Within r2SCAN meta-GGA, Hf3RuGa3 (space group Cmcm) is found to have an average Hf Bader charge of 1.40 e, an average Ru Bader charge of -1.30 e and an average Ga Bader charge of -0.97 e. C14H10Cl2N4 (space group C2/c, monoclinic) was studied in r2SCAN+rVV10, where its average C Bader charge equals 0.17 e, its average H Bader charge equals 0.15 e, its average N Bader charge equals -0.85 e and its average Cl Bader charge equals -0.24 e. rhombohedral NaAsF6 (space group R-3) was studied in r2SCAN meta-GGA, where its average Na Bader charge equals 0.93 e, its average As Bader charge equals 3.28 e and its average F Bader charge equals -0.70 e. Within r2SCAN meta-GGA, Ag2Cr2SiS6 (space group C2/m, monoclinic) is found to have an average Ag Bader charge of 0.42 e, an average Cr Bader charge of 1.41 e, an average Si Bader charge of 2.52 e and an average S Bader charge of -1.03 e. Within r2SCAN meta-GGA, ScHf2InN (space group P4/mmm, tetragonal) is found to have an average Sc Bader charge of 1.42 e, an average Hf Bader charge of 1.15 e, an average In Bader charge of -1.62 e and an average N Bader charge of -2.11 e. Within r2SCAN meta-GGA, Ti3CuGa2 (space group P4/mmm) is found to have an average Ti Bader charge of 1.03 e, an average Cu Bader charge of -1.13 e and an average Ga Bader charge of -0.98 e. Within r2SCAN+rVV10, La4AsTe2S (space group P2/m, monoclinic) is found to have an average La Bader charge of 1.55 e, an average As Bader charge of -1.86 e, an average Te Bader charge of -1.36 e and an average S Bader charge of -1.60 e. ScHfAu (space group P4mm, tetragonal) was studied in r2SCAN meta-GGA, where its average Sc Bader charge equals 1.50 e, its average Hf Bader charge equals 0.28 e and its average Au Bader charge equals -1.70 e.